Calculated properties

Compound; Space group; Method; Average volume per atom [Å^3/atom]
trigonal ZrS2; P-3m1, trigonal; PBE+D3(BJ); 21.7